{"compound": "LiSbZr2O6", "space_group": "No. 12", "method": "PBEsol", "mean distance d_avg of the 5 nearest atoms from the Sb site [Å]": 2.274}